AlH2I* on Mo(110)
functional: RPBE//rev-vdW-DF2
remark: the same calculation in rev-vdW-DF2 missed its lab check on binding energies; a bond is so stretched that an adsorbate may be little more than its pieces
harmonic free energy of adsorption at 10 Pa (200 °C): -1.54 eV
harmonic free energy of adsorption at 10 Pa (300 °C): -1.29 eV
harmonic free energy of adsorption at 10 Pa (400 °C): -1.04 eV

CF2CCHC(CF2)OH on Al-terminated θ-CuAl2(001)
functional: RPBE//rev-vdW-DF2
remark: the same calculation in rev-vdW-DF2 missed its lab check on binding energies; some starts fell apart, so it may be short-lived
harmonic free energy of adsorption at 10 Pa (200 °C): -0.37 eV
harmonic free energy of adsorption at 10 Pa (300 °C): -0.04 eV
harmonic free energy of adsorption at 10 Pa (400 °C): 0.29 eV

CH2CHOH adsorbed on Pt(111)
functional: optB88-vdW//rev-vdW-DF2
remark: the same calculation in rev-vdW-DF2 missed its lab check on binding energies
harmonic free energy of adsorption at 10 Pa (200 °C): -0.17 eV
harmonic free energy of adsorption at 10 Pa (300 °C): 0.10 eV
harmonic free energy of adsorption at 10 Pa (400 °C): 0.36 eV

CH3C(CH2)OH adsorbate on the Al/Rh-terminated RhAl(110) facet
functional: rev-vdW-DF2
remark: this method missed its lab check on binding energies
harmonic free energy of adsorption at 10 Pa (200 °C): 0.24 eV
harmonic free energy of adsorption at 10 Pa (300 °C): 0.52 eV
harmonic free energy of adsorption at 10 Pa (400 °C): 0.79 eV

CO adsorbed on Ni-terminated δ-Ni2Si(100) (axes b < a < c)
functional: rev-vdW-DF2
remark: this method missed its lab check on binding energies
harmonic free energy of adsorption at 10 Pa (200 °C): -0.70 eV
harmonic free energy of adsorption at 10 Pa (300 °C): -0.48 eV
harmonic free energy of adsorption at 10 Pa (400 °C): -0.25 eV

cyclo[CH2CH2CH2CH2CH2] adsorbed on the mixed Ru/Si-terminated (110) surface of CsCl-type RuSi
functional: rev-vdW-DF2
remark: this method missed its lab check on binding energies
harmonic free energy of adsorption at 10 Pa (200 °C): 0.62 eV
harmonic free energy of adsorption at 10 Pa (300 °C): 0.86 eV
harmonic free energy of adsorption at 10 Pa (400 °C): 1.11 eV

SiF2 on the Si-terminated PtSi(011) surface (axes b < a < c)
functional: RPBE//rev-vdW-DF2
remark: the same calculation in rev-vdW-DF2 missed its lab check on binding energies
harmonic free energy of adsorption at 10 Pa (200 °C): -0.14 eV
harmonic free energy of adsorption at 10 Pa (300 °C): 0.11 eV
harmonic free energy of adsorption at 10 Pa (400 °C): 0.37 eV

WOI3* on Si-terminated t-WSi2(112)
functional: RPBE//rev-vdW-DF2
remark: the same calculation in rev-vdW-DF2 missed its lab check on binding energies; the surface itself rearranges; some starts fell apart, so it may be short-lived
harmonic free energy of adsorption at 10 Pa (200 °C): -0.25 eV
harmonic free energy of adsorption at 10 Pa (300 °C): 0.07 eV
harmonic free energy of adsorption at 10 Pa (400 °C): 0.38 eV